First-principles data

With PBEsol, we obtain for Mg3CaP2N6 [P1] a bulk modulus B of 148 GPa. Calculations on GaSbO4 [F-43m] with MACE-MPA-0 (machine-learned potential) yield a bulk modulus B of 72 GPa. Calculations on SnInScSrO6 [R3] with MACE-MPA-0 (machine-learned potential) yield a bulk modulus B of 131 GPa. Calculations on MoW2B2 [P4/mbm] with SevenNet-0 (machine-learned potential) yield a bulk modulus B of 298 GPa. Calculations on Mg2BeHg3Te6 [P3m1] with PET-OMat-S (machine-learned potential) yield a bulk modulus B of 36 GPa. Calculations on IrMoNbTi [F-43m] with HSE06 yield a bulk modulus B of 250 GPa. Calculations on RuCu3 [Cmmm] with PBEsol yield a bulk modulus B of 206 GPa. With PET-OMAD-S (machine-learned potential), we obtain for Hg3Cd3Se2S4 [Cm] a bulk modulus B of 56 GPa. Calculations on Li2Cd2PAs [R3m] with SevenNet-l3i5 (machine-learned potential) yield a bulk modulus B of 51 GPa. With HISS, we obtain for Zr4Sc2C3 [C2/m] a bulk modulus B of 119 GPa. With MACE-MPA-0 (machine-learned potential), we obtain for GaKO2 [P63/mmc] a bulk modulus B of 102 GPa. Calculations on Mg3NF3 [Pm-3m] with PBEsol yield a bulk modulus B of 115 GPa. Calculations on TiPtCuZn [I-4m2] with PBEsol yield a bulk modulus B of 177 GPa. With EAM (force field), we obtain for Cu2Co [P-62m] a bulk modulus B of 129 GPa. With r2SCAN, we obtain for ordered Ga0.5Al0.5Sb [I-42d] a bulk modulus B of 55 GPa. With PET-MAD-S 1.6 (machine-learned potential), we obtain for Y2ScInN4 [P4mm] a bulk modulus B of 164 GPa. With rVV10, we obtain for SnHfS4 [C2/c] a bulk modulus B of 36 GPa. Calculations on GaIn2Te3 [P-3m1] with PBEsol yield a bulk modulus B of 49 GPa. Calculations on ZnMgCd4Se5Te [Cm] with PET-OMat-S (machine-learned potential) yield a bulk modulus B of 44 GPa. Calculations on BiSbTe3 [Cm] with rVV10 yield a bulk modulus B of 32 GPa. Calculations on NiAlP [F-43m] with LDA yield a bulk modulus B of 159 GPa. Calculations on ThMgBr6 [C2/m] with PET-MAD-S 1.6+D3(BJ) (machine-learned potential) yield a bulk modulus B of 16 GPa. Calculations on AlZnPTe [R3m] with PBEsol yield a bulk modulus B of 66 GPa. Calculations on Ag4AuCu [C2/m] with HSE06 yield a bulk modulus B of 101 GPa.